First-principles data

[HSE] PtTaNbTe6 (Cm): calculated VBM–CBM gap = 0.0 eV